hydroxylated α-Al$_{2}$O$_{3}$(0001) surface (15.3 bridging OH nm⁻²), reaction O-H* + O-HfCl3* → (O)2HfCl2* + HCl (later ligand exchange; following O-H* + HfCl4 → O-HfCl3* + HCl; the grafted Hf is bonded to one O and two OH of the surface), 1.37 nm² cell | r2SCAN+rVV10 | Hf–O distance for the bond formed in the reaction, in the product 1.95 angstrom
Ir(111) with a quarter monolayer of O adsorbed at fcc hollows in a (2×2) pattern, F atom (bonded to Ir of the surface; F-surface Ir 1.94 Å) of reacted NF3 (split into NO (with O from the slab, with no bond to the surface) and 3 × F (on Ir)), coverage 0.98 per nm² | r2SCAN ΔSCF on r2SCAN+rVV10 geometries (remark: not checked against measurements; other products may be lower) | F 1s binding energy shift relative to F bonded to N in gas-phase NF$_{3}$ (work function of the adsorbate-free surface added) -7.29 eV | F 1s BE shift, initial-state part (adsorbate-free surface WF added, reference: F bonded to N in gas-phase NF$_{3}$) -3.19 eV | F 1s final-state shift (screening part only) vs. N-bonded F in NF$_{3}$(g), after adding the adsorbate-free surface work function -4.10 eV
amorphous Si2N2O with 1.7 NH2, 3.4 OH and 3.4 NH per nm², recoil ejection of OH from the surface, kick along the outward normal to the group OH as a whole, which has 1 O-Si bond to the surface and whose O lies 1.02 Å below the highest atom, 1.18 nm² cell at 0 K | RPBE on r2SCAN geometries (remark: not checked against measurements; a learned potential made the glass) | rigid separation energy of neutral OH from the surface (no atoms relaxed) 5.55 eV
gas-phase reaction ZrF$_{4}$ + N$_{2}$H$_{4}$ → Zr(NH$_{2}$NH)F$_{3}$ + HF | PBE0-D3(BJ)//ωB97X-D3(BJ) (remark: the same calculation in ωB97M-V missed its lab check on activation energies; the saddle lies below the separated products) | activation enthalpy at 298 K relative to the separated reactants on the singlet surface 27.7 kJ mol⁻¹
CoSi (space group P213), free-standing 1.1 nm thick (100) film, 20 atomic layers, both faces Co/Si-terminated and cut 0.87 Å above the next Co/Si layer, with 5.2 O atoms/nm² adsorbed in an ordered layer on the top face | DFT-r2SCAN (remark: magnetic here, unlike the bulk, perhaps spuriously) | perpendicular offset Δz of O above the highest-lying atom of the film 1.01 angstrom | shortest O–Si adsorbate–substrate distance 1.72 angstrom | shortest O–Co adsorbate–substrate distance 1.97 angstrom
gas-phase dissociative electron attachment e⁻ + OMCTS → C8H23O4Si4 (SMILES [CH2][Si]1(C)O[Si](C)(C)O[Si](C)(C)O[Si](C)(C)O1) + H⁻, parent molecule: octamethylcyclotetrasiloxane | r2SCAN-D4//ωB97X-D3(BJ) (remark: not checked against measurements) | thermodynamic energy threshold E$_{thr}$ at 0 K 3.46 eV
clean AlN(10$\bar{1}$0) surface with an adsorbed Au_2 cluster, lowest form found, unreacted with the surface | r2SCAN+rVV10 (remark: this method missed its lab check) | binding energy per atom relative to isolated adatoms (positive = bound) 0.61 eV | energy to remove one atom from the cluster as an isolated adatom 1.22 eV | energy per atom above the bulk-metal reference 0.78 eV | energy released per atom on forming the adsorbed cluster from free gas-phase atoms (positive if exothermic) 3.04 eV
intermediate of the gas-phase ligand exchange Ir(acac)(CO)2 + BCl3 → IrCl(CO)2 + BCl2OC(CH3)(CHC(CH3)(O)), singlet, with both the old and the new bonds; acac: acetylacetonate | PBE0-D3(BJ)//ωB97X-D3(BJ) (remark: not checked against measurements) | enthalpy change from the free reactants at 298 K -16.0 kJ mol⁻¹